{"compound": "ScGaAl2O6", "space_group": "R3", "method": "SCAN", "CBM effective mass [mₑ]": 0.45}
{"compound": "ordered Ge0.75Si0.25O2", "space_group": "C2/m", "method": "r2SCAN", "formation energy per atom [eV per atom]": -2.11}
{"compound": "disodium peroxide", "space_group": "P-62m", "system": "-0.8% biaxial strain in the (11-20) plane", "method": "LDA", "ΔE vs. the undeformed cell [meV/atom]": 0.651, "mean in-plane stress σ_∥ (positive = tensile) [GPa]": -1.155}
{"compound": "MoRu3", "space_group": "P63/mmc", "system": "-1.5% biaxial strain in the (0001) plane", "method": "r2SCAN", "DOS within ~0.2 eV of E_F [states/eV per atom]": 0.882, "mean in-plane stress σ_∥ (positive = tensile) [GPa]": -10.71}
{"compound": "GdNi3Sn6", "space_group": "Pmmn", "method": "PBE+U", "max. atomic spin moment m_s [μ_B]": 6.970}
{"compound": "CsRbClI", "space_group": "R3m", "method": "LDA", "calculated energy gap [eV]": 3.73}
{"compound": "Sc3InBN5", "space_group": "I4mm", "method": "PET-OMAD-S (machine-learned potential)", "volume per atom [A^3/atom]": 10.9}
{"compound": "Li2TaNbO6", "space_group": "C2", "system": "-2.25% biaxial strain in the (001) plane", "method": "PBE", "calculated energy gap [eV]": 3.65}
{"compound": "HfTi5N6", "space_group": "C2/m", "system": "-0.8% uniaxial strain along [100]", "method": "GFN1-xTB (tight binding)", "volume per atom [A^3/atom]": 9.2}
{"compound": "Sr2Y2CP2", "space_group": "P-6m2", "system": "+3% uniaxial strain along [1-100]", "method": "PBE", "volume per atom [A^3/atom]": 27.4}
{"compound": "Hf2Si4CGe5", "space_group": "P3m1", "method": "PBEsol", "DOS within ~0.4 eV of E_F [states/eV per atom]": 0.553}
{"compound": "Sr2RuNbO6", "space_group": "I4/m", "system": "-1% biaxial strain in the (001) plane", "method": "rSCAN", "DOS within ~0.2 eV of E_F [states/eV per atom]": 0.300, "spin polarization P close to the Fermi level [%]": -99.79, "max. atomic spin moment m_s [μ_B]": 0.819}
{"compound": "cubic Laves phase lanthanum dialuminide", "space_group": "Fd-3m", "method": "PET-OMAD-S (machine-learned potential)", "volume per atom [A^3/atom]": 21.6}
{"compound": "Ti4C3", "space_group": "R-3m", "system": "+1.5% biaxial strain in the (10-10) plane", "method": "PET-OMAD-S (machine-learned potential)", "ΔE vs. the undeformed cell [meV/atom]": 3.117, "mean in-plane stress σ_∥ (positive = tensile) [GPa]": 2.601}
{"compound": "Fe2Pt3PdNi2", "space_group": "Pmm2", "method": "LDA", "remark": "doubtful: it includes the strain energy of another functional's geometry", "formation energy per atom [eV per atom]": -0.11}
{"compound": "W7Ta", "space_group": "P-4m2", "method": "PET-OMat-S (machine-learned potential)", "formation energy per atom [eV per atom]": 0.08}